DFT results

[PBEsol] TiPtSi2 (Pmn21), (100) surface, 6.0 Å film (remark: doubtful: the reference from which the result counts may be unsound): surface energy σ = 1.34 J m⁻²
[HSE06] Ca2 Rh2 Sb1 (C2/c), (100) slab, slab thickness = 4.8 Å (remark: doubtful: it includes the strain energy of another functional's geometry): surface energy σ = 1.08 J m⁻²
[PET-MAD-S 1.6 (machine-learned potential)] B1 Pd6 Zn2 (Fm-3m), (111) slab, slab thickness = 13.7 Å: surface energy σ = 1.40 J m⁻²
[r2SCAN] Pt1 Sc1 Sn1 (P63mc), (11-20) slab, slab thickness = 9.0 Å: surface energy σ = 1.43 J m⁻²
[r2SCAN] Mo1 Ti5 Zn4 (P4/mmm), (110) slab, slab thickness = 6.7 Å: surface energy σ = 2.06 J m⁻²
[PBEsol] Au1 Mg1 Sb1 (F-43m), (110) slab, slab thickness = 9.1 Å: surface energy σ = 0.72 J m⁻²
[EAM (force field)] Fe4Ni5 (I4/mmm), (100) surface, 15.0 Å film: surface energy σ = 2.00 J m⁻²
[r2SCAN] Al1 Cu1 Pt1 Ti1 (F-43m), (110) slab, slab thickness = 10.8 Å: surface energy σ = 1.82 J m⁻²
[PBEsol] Ga2 V1 Zr6 (P-62m), (10-10) slab, slab thickness = 6.5 Å: surface energy σ = 1.88 J m⁻²
[HSE06] In1 Sn1 Zn1 (F-43m), (110) slab, slab thickness = 18.6 Å (remark: doubtful: it includes the strain energy of another functional's geometry): surface energy σ = 0.44 J m⁻²
[PET-OMat-S (machine-learned potential)] La2 Rh3 Zn1 (P63/mmc), (10-10) slab, slab thickness = 4.8 Å: surface energy σ = 1.06 J m⁻²
[PBEsol] Ca4 In1 Sb1 (P4/mmm), (101) slab, slab thickness = 12.9 Å: surface energy σ = 0.48 J m⁻²